monoclinic LiCrHB2O6 (space group C2/c, monoclinic) by r2SCAN+U -> bulk modulus 163 GPa